MoBr surface species on a Mo$_3$Si(110) slab with silicon termination was studied in RPBE//rev-vdW-DF2 (remark: the same calculation in rev-vdW-DF2 missed its lab check), where its formation energy (reference species: Mo(s), HBr(g), H$_2$(g)) equals -0.76 eV.
Within PBEsol on HSE06 geometries, interstitial oxygen in indium gallium zinc oxide (InGaZnO$_4$) (P2/m) (Ga and Zn ordered in rows, charge -1, spin 1/2, about Cs symmetry, nucleus: In with 7 O at 2.17 to 2.36 Å, 3.94 Å from the atom with the most spin) (remark: this charge is never the stable one; the state is in doubt; the isotropic part lacks core polarization) is found to have an indium-115 isotropic HFC constant of -57.1 MHz and an axial component of the ¹¹⁵In hyperfine tensor, (A∥ − a$_{iso}$)/2 of 2.61 MHz.
wurtzite GaN containing 33.3 at.% yttrium relative to total cations ((0001) thin film under -2% biaxial strain, one quasirandom Ga$_{32}$Y$_{16}$N$_{48}$ supercell) was studied in r²SCAN (remark: not checked against measurements), where its √(C$_{33}$^D/ρ) equals 6.69 km s⁻¹.
Within GGA-PBEsol, Ti2Cu (I4/mmm) (r2SCAN structure) is found to have a ballistic conductance per unit area across the (001) plane of 0.446 ×10¹⁵ S/m², a ballistic conductance per unit area across the (100) plane of 0.505 ×10¹⁵ S/m², a ballistic conductance per unit area across the (110) plane of 0.483 ×10¹⁵ S/m², a ballistic conductance per unit area across the (101) plane of 0.499 ×10¹⁵ S/m² and a ballistic conductance per unit area across the (111) plane of 0.485 ×10¹⁵ S/m².
trisilylamine adsorbed on bare NiAl(110) (molecular adsorbate, areal density 1.08 nm⁻²) was studied in rev-vdW-DF2 (remark: the same calculation in r2SCAN+rVV10 missed its lab check; at best metastable, as a reacted form is lower in r2SCAN+rVV10), where its ΔE$_{ads}$ (negative means binding) equals -0.52 eV.
A tin substitutional on silicon in β-trisilicon tetranitride (charge 0, atom: Si with 4 N at 1.69 to 1.74 Å, 3.1 Å from the defect) was studied in r2SCAN ΔSCF (remark: such values missed their lab check; the frozen core may make Si's shifts 10 to 20% too large), where its Si 2p XPS chemical shift relative to the defect-free host equals -0.17 eV, its Si 2p BE shift due to initial-state effects, relative to the perfect lattice equals -0.17 eV and its final-state relaxation contribution to the Si 2p BE shift from the perfect-lattice value equals 0.00 eV.
Within r²SCAN, the In atom at the [1-210]-axis symmetric tilt grain boundary on the (10-11) plane of hcp Ru (one impurity atom per 0.66 nm²) (remark: this method missed its lab check) is found to have an E$_{seg}$,min (from a bulk Ru substitutional site, negative if bound) of -0.34 eV.
Within HSE, an antimony substitutional on aluminum in Al$_7$BN$_8$ (Cm) (atomically ordered alloy, substitution at the 4b Wyckoff site, 4 neighbouring N atoms, average site–N distance 1.90 Å) is found to have a shortest Sb–N bond length, q = +2 of 1.95 Å, an antimony displacement from the lattice site in the +2 charge state of 0.05 Å, a shortest Sb–N bond length, q = +1 of 2.00 Å, an antimony displacement from the lattice site in the +1 charge state of 0.20 Å, a shortest Sb–N bond length, q = 0 of 2.05 Å and an antimony displacement from the lattice site in the 0 charge state of 0.33 Å.
rock-salt ZrC (Fm-3m) was studied in rev-vdW-DF2, where its highest phonon wavenumber, LO-TO splitting not included equals 682 1/cm, its zero-point energy equals 0.069 eV per atom and its vibrational entropy S$_{vib}$(298 K), per mol f.u. equals 33.8 J/(mol K).
An O atom (bonded to 2 In, 1 Ga and 1 Zn; 3.09 Å from the defect) at an O vacancy (charge +2; the missing O was bonded to 2 In and 2 Zn; nearest metals Zn at 2.2 Å, Zn at 2.7 Å, In at 2.9 Å, Ga at 3.1 Å and Ga at 3.1 Å) in amorphous multicomponent oxide with In, Ga and Zn cations in a mole ratio of 3:1:1 was studied in LAK on r2SCAN geometries (remark: such values missed their lab check; a learned potential made the glass), where its ¹⁷O C_Q equals 1.56 MHz.
Within HSE, a Ge dangling bond (backed by three O) near the interface of nitrided GeO2 on Ge(001) (5.1 Å into the amorphous GeO2 from interface 1) (remark: one site in one model; this method missed its lab check) is found to have a ΔQ (0/-1) of 5.1 amu^½ Å.
Within r2SCAN ΔSCF on r2SCAN+rVV10 geometries, a C atom (bonded to 2 H and 2 C; one of 2 alike) of intact adsorbed BuSH on pristine molybdenum (110) substrate (surface coverage 0.89 nm⁻²) (remark: not checked against measurements; at best metastable, as a reacted form is lower) is found to have an initial-state part of the C 1s shift (relative to C bonded to 2 H and 2 C in gaseous BuSH, 1.52 and 1.53 Å from its heavy neighbours, after adding the adsorbate-free surface's work function) of 0.84 eV.